NiAgZn4 in C2/m, (100) surface, 4.3 Å film by r2SCAN -> work function 3.77 eV
copper bismuth sulfide (Cu3BiS4) in Pmn21, (1 1 0)-oriented surface, film 9.9 angstroms in thickness by PBEsol -> work function 4.92 eV